optB86b-vdW on r2SCAN geometries run on Ta2AlC (P63/mmc), Y migration by the vacancy mechanism, starting from Y on Al's site and a vacancy of Al, whose lowest pair has Y moved to Ta's site (remark: the same calculation in r2SCAN missed its lab check; an upper bound; diffusion in real samples may be far faster) finished: Q with thermal equilibrium vacancies (relative to bulk Al) = 3.68 eV
RPBE on r2SCAN geometries run on TiSi (Pnma), zinc diffusing by the vacancy mechanism, on Si's site, paired with a vacancy of Si, axes b < c < a, rich limits set by the pure elements or spontaneous vacancies, ignoring other compounds (remark: the same calculation in r2SCAN missed its lab check; diffusion in real samples may be far faster) finished: Ti-rich activation energy for diffusion via equilibrium vacancies = 3.85 eV, Si-rich activation energy for diffusion via equilibrium vacancies = 5.33 eV
RPBE on r2SCAN geometries run on HfN (Fm-3m), calcium diffusing by the vacancy mechanism, on Hf's site, paired with a vacancy of Hf, rich limits set by the pure elements or spontaneous vacancies, ignoring other compounds (remark: the same calculation in r2SCAN missed its lab check; diffusion in real samples may be far faster) finished: Hf-rich activation energy for diffusion via equilibrium vacancies = 5.14 eV, N-rich activation energy for diffusion via equilibrium vacancies = 4.38 eV
PBEsol on r2SCAN geometries run on Ta2N (P-31m), platinum diffusing by the vacancy mechanism, on Ta's site, paired with a vacancy of Ta, rich limits set by the pure elements or spontaneous vacancies, ignoring other compounds (remark: the same calculation in r2SCAN missed its lab check; diffusion in real samples may be far faster) finished: Ta-rich activation energy for diffusion via equilibrium vacancies = 5.86 eV, N-rich activation energy for diffusion via equilibrium vacancies = 4.28 eV
RPBE on r2SCAN geometries run on Re (P6_3/mmc), beryllium diffusing by the vacancy mechanism, on Re's site, paired with a vacancy of Re (remark: the same calculation in r2SCAN missed its lab check on differences between solutes) finished: diffusion activation energy at the equilibrium vacancy concentration = 4.42 eV, activation energy of diffusion at a fixed vacancy concentration = 1.29 eV
RPBE on r2SCAN geometries run on MoP (P-6m2), silver diffusing by the vacancy mechanism, on P's site, paired with a vacancy of P, rich limits set by the pure elements or spontaneous vacancies, ignoring other compounds (remark: the same calculation in r2SCAN missed its lab check; diffusion in real samples may be far faster) finished: Mo-rich activation energy for diffusion via equilibrium vacancies = 3.16 eV, P-rich activation energy for diffusion via equilibrium vacancies = 4.42 eV
optB86b-vdW on r2SCAN geometries run on Nb2N (P-31m), zirconium diffusing by the vacancy mechanism, on Nb's site, paired with a vacancy of Nb, rich limits set by the pure elements or spontaneous vacancies, ignoring other compounds (remark: the same calculation in r2SCAN missed its lab check; diffusion in real samples may be far faster) finished: Nb-rich activation energy for diffusion via equilibrium vacancies = 6.16 eV, N-rich activation energy for diffusion via equilibrium vacancies = 4.58 eV
PBEsol on r2SCAN geometries run on RhAl (Pm-3m), zinc diffusing by the vacancy mechanism, on Al's site, paired with a vacancy of Al, rich limits set by the pure elements or spontaneous vacancies, ignoring other compounds (remark: the same calculation in r2SCAN missed its lab check; diffusion in real samples may be far faster) finished: Rh-rich activation energy for diffusion via equilibrium vacancies = 2.23 eV, Al-rich activation energy for diffusion via equilibrium vacancies = 4.17 eV
optB86b-vdW on r2SCAN geometries run on Ni2Al3 (P-3m1), titanium diffusing by the vacancy mechanism, on Al's site, paired with a vacancy of Al, rich limits set by the pure elements or spontaneous vacancies, ignoring other compounds (remark: the same calculation in r2SCAN missed its lab check; an upper bound; diffusion in real samples may be far faster) finished: Ni-rich activation energy for diffusion via equilibrium vacancies = 2.47 eV, Al-rich activation energy for diffusion via equilibrium vacancies = 3.49 eV
optB86b-vdW on r2SCAN geometries run on CoSi2 (Fm-3m), scandium diffusing by the vacancy mechanism, starting from Sc on Co's site and a vacancy of Co, whose lowest pair has Sc moved to Si's site, rich limits set by the pure elements or spontaneous vacancies, ignoring other compounds (remark: the same calculation in r2SCAN missed its lab check; diffusion in real samples may be far faster) finished: Co-rich activation energy for diffusion via equilibrium vacancies = 2.84 eV, Si-rich activation energy for diffusion via equilibrium vacancies = 1.49 eV
PBEsol on r2SCAN geometries run on NbSi2 (P6222), Pt migration by the vacancy mechanism, on Si's site, paired with a vacancy of Si, rich limits set by the pure elements or spontaneous vacancies, ignoring other compounds (remark: the same calculation in r2SCAN missed its lab check; diffusion in real samples may be far faster) finished: Nb-rich activation energy for diffusion via equilibrium vacancies = 2.38 eV, Si-rich activation energy for diffusion via equilibrium vacancies = 3.36 eV
r²SCAN run on RuSi (Pm-3m), nickel diffusing by the vacancy mechanism, on Si's site, paired with a vacancy of Si, rich limits set by the pure elements or spontaneous vacancies, ignoring other compounds (remark: this method missed its lab check; may not be converged with the cell's size; diffusion in real samples may be far faster) finished: Ru-rich activation energy for diffusion via equilibrium vacancies = 3.10 eV, Si-rich activation energy for diffusion via equilibrium vacancies = 3.37 eV